| Crystal | Space group | System | Method | Remark | Result |
|---|---|---|---|---|---|
| ilmenite CdO₃Sn | - | N substitutional on O, 1 out of 24 | r²SCAN | - | net spin moment of the cell 1 μB; largest spin moment on one atom 0.722 μB |
| ordered Rb₀.₈K₀.₂H | R3̄m | neutral Rb vacancy (site 2 of 2), 40-atom simulation cell | GGA-PBEsol | doubtful | net spin moment of the cell 0.404 μB; largest spin moment on one atom 0.074 μB |
| CrNa₂ScSe₄ | P2/m | As substitutional on Se (next to 1 Cr, 3 Na and 2 Sc), 1 out of 16 | r2SCAN+rVV10 | - | net spin moment of the cell 11 μB; largest spin moment on one atom 3.064 μB |
| karrooite (MgO₅Ti₂) | Cmcm | Ta substitutional on Mg, 1 out of 6 | LDA | doubtful | net spin moment of the cell 0.049 μB; largest spin moment on one atom 0.016 μB |
| Mo₃S₆Se₂V | P6̄m2 | Cl substitutional on S (site 2 of 3), 1 out of 18 | HSE12 | - | net spin moment of the cell 2.128 μB; largest spin moment on one atom 1.419 μB |
| SrNb2O6 | C2/m | N substituting for O (site 1 of 3), 1 in 18 | r²SCAN | - | net spin moment of the cell 1 μB; largest spin moment on one atom 0.532 μB |
| BLaMn₂Si₂ | P4/mmm | Ga substitutional on B, 1 out of 4 | LDA | doubtful: the result may owe much to the strain of another method's geometry | net spin moment of the cell 6.768 μB; largest spin moment on one atom 1.378 μB |
| Mg₂S₇SeZn₆ | Pm | As substitutional on S (site 1 of 7), 1 out of 14 | LMBJ | doubtful: the moment doesn't fit the electron count, so bands are partly filled on this k-mesh | net spin moment of the cell 0.778 μB; largest spin moment on one atom 0.281 μB |
| Zr3TiO8 | P-43m | N substituting for O (4-fold site), 12.5% N | AM05 | - | net spin moment of the cell 1 μB; largest spin moment on one atom 0.505 μB |
| BGa₃N₃P | P3m1 | neutral Ga vacancy (site 3 of 3), 32-atom simulation cell | HLE17 | doubtful: the moment doesn't fit the electron count, so bands are partly filled on this k-mesh | net spin moment of the cell 1.955 μB; largest spin moment on one atom 0.513 μB |
| stishovite (SiO2) | P42/mnm | P substituting for Si, 1 in 8 | LDA | doubtful | net spin moment of the cell 0.500 μB; largest spin moment on one atom 0.165 μB |
| 6H-SiC | P63mc | Ni substituting for Si (site 3 of 3), 1 in 24 | GGA-PBEsol | doubtful: the moment doesn't fit the electron count, so bands are partly filled on this k-mesh | net spin moment of the cell 0.875 μB; largest spin moment on one atom 0.382 μB |
| GaIn₃Se₂Te₂ | P3m1 | Bi substitutional on Se (site 4 of 4), 1 out of 12 | rVV10 | doubtful | net spin moment of the cell 0.326 μB; largest spin moment on one atom 0.039 μB |
| CRh₃Sc | Pm3̄m | neutral antisite Rh on the Sc sublattice, 35-atom simulation cell | r²SCAN | doubtful: the moment doesn't fit the electron count, so bands are partly filled on this k-mesh | net spin moment of the cell 2.532 μB; largest spin moment on one atom 1.513 μB |
| B2 CoTi | - | Bi substitutional on Co, 1 out of 16 | r²SCAN | doubtful: two programs disagree under PBEsol | net spin moment of the cell 15.91 μB |
| Ga₂GeO₅ | Pnnm | W substitutional on Ge, 1 out of 4 | r²SCAN | - | net spin moment of the cell 1.944 μB |
| O₃SrTe | P2₁/c | Ga substitutional on Te, 1 out of 8 | r2SCAN+rVV10 | - | net spin moment of the cell 1 μB; largest spin moment on one atom 0.223 μB |
| KCrS2O8 | P-3 | Se substituting for S, 1 in 6 | r²SCAN | - | net spin moment of the cell 9 μB; largest spin moment on one atom 2.560 μB |
| GeSc₂SiV₂ | P4mm | neutral Sc vacancy (9-fold site), 24-atom simulation cell | r²SCAN | doubtful | net spin moment of the cell 1.369 μB |
| Cr₃InMg₂S₈ | R3̄m | Cl substitutional on S (next to 3 Cr and 1 Mg), 1 out of 16 | GGA-PBEsol | not the ground state; doubtful: the moment doesn't fit the electron count, so bands are partly filled on this k-mesh | net spin moment of the cell 18.53 μB; largest spin moment on one atom 2.909 μB |
| B1 OZn | - | vanadium substitutional on Zn, 3.7% V-doped | HSE | - | net spin moment of the cell 3 μB; largest spin moment on one atom 2.449 μB |
| Ca4IrO6 | R-3c | Al substituting for Ir, 1 in 4 | r²SCAN | - | net spin moment of the cell 4 μB; largest spin moment on one atom 0.721 μB |
| CsNaPbF6 | P312 | In substituting for Pb, 16.7% In | r2SCAN+rVV10 | - | net spin moment of the cell 1 μB; largest spin moment on one atom 0.155 μB |
| FIrS | - | Ni substitutional on Ir in a sheet, 1 out of 12 | GGA-PBEsol | - | net spin moment of the cell 1 μB; largest spin moment on one atom 0.650 μB |
| O₅SiZn₂ | Imm2 | Ga substitutional on Si, 1 out of 4 | r2SCAN+D4 | - | net spin moment of the cell 1 μB; largest spin moment on one atom 0.191 μB |
| Ir₆RhTi | Fm3̄m | Co substitutional on Rh, 1 out of 4 | GGA-PBEsol | doubtful | net spin moment of the cell 1.655 μB |
| galena (PbS) | - | Nb substitutional on Pb, 1 out of 16 | r2SCAN0 | - | net spin moment of the cell 3 μB; largest spin moment on one atom 2.122 μB |
| As₅AuSr₈ | I4̄ | neutral Sr vacancy (site 1 of 2), 28-atom simulation cell | r²SCAN | - | net spin moment of the cell 2 μB; largest spin moment on one atom 0.443 μB |
| CdSnO2 | P21/m | In substituting for Sn (site 1 of 2), 1 in 8 | r2SCAN+D3(BJ) | - | net spin moment of the cell 1 μB; largest spin moment on one atom 0.070 μB |
| TlGeF2Br | P-1 | neutral Tl vacancy, 30-atom cell | LDA | - | net spin moment of the cell 1 μB; largest spin moment on one atom 0.414 μB |
| ordered ZrBr₂.₅Cl₀.₅ | Amm2 | Ti substitutional on Zr, 1 out of 8 | r2SCAN+rVV10 | - | net spin moment of the cell 2 μB; largest spin moment on one atom 1.290 μB |
| LiSr3TaO6 | R-3c | Mg substituting for Li, 1 in 4 | HSEsol | doubtful | net spin moment of the cell 0.250 μB; largest spin moment on one atom 0.027 μB |